Q: What does HSE06 give for VPdRb<sub>2</sub>S<sub>4</sub> in #70?
A: The theoretical band gap is 0.84 eV.

Q: What does HSE06 give for Eu<sub>5</sub>Si<sub>3</sub>O<sub>12</sub>F in #2?
A: The theoretical band gap is 0.10 eV.

Task: estimate the HSE06 result for HfScS<sub>3</sub> in #188.
Answer: theoretical band gap 0.00 eV

Task: estimate the HSE06 result for Na<sub>5</sub>ICl<sub>4</sub> in #87.
Answer: theoretical band gap 5.71 eV

Q: What does HSE06 give for CsH<sub>2</sub>PO<sub>4</sub> in #14?
A: The theoretical band gap is 7.07 eV.

Q: What does HSE06 give for delta-AlK<sub>3</sub>F<sub>6</sub>?
A: The theoretical band gap is 8.71 eV.

Q: What does HSE06 give for LaTaO4 in I41/a?
A: The theoretical band gap is 6.38 eV.

Q: What does HSE06 give for RbTlWS4 in P21/m?
A: The theoretical band gap is 2.80 eV.

Task: estimate the r2SCAN result for SrAg2In in Pnma.
Answer: theoretical band gap 0.00 eV

Task: estimate the HSE06 result for Cu<sub>2</sub>AgSe<sub>2</sub> in #15.
Answer: theoretical band gap 0.00 eV

Q: What does r2SCAN give for Pd<sub>4</sub>Mg<sub>2</sub>Sr<sub>3</sub> in #12?
A: The theoretical band gap is 0.00 eV.

Q: What does HSE06 give for OsIrTlO<sub>6</sub> in #74?
A: The theoretical band gap is 0.00 eV.